First-principles data

RPBE on r²SCAN+rVV10 geometries gives the RhAl/Ga0.67Sc0.33N/RhAl stack in short circuit ((0001)-oriented wurtzite film, Al-terminated (001) electrodes) (8-cation-layer monodomain film, minority cations ordered in zigzag chains, sharp interfaces, CsCl-structure RhAl electrodes strained to the film lattice) (remark: the same calculation in HSE06 missed its lab check) an electron barrier (interface that the polarization points away from) of 0.57 eV, an electron barrier (interface that the polarization points toward) of 1.71 eV, a hole barrier (interface that the polarization points away from) of 2.62 eV and a hole barrier (interface that the polarization points toward) of 1.48 eV.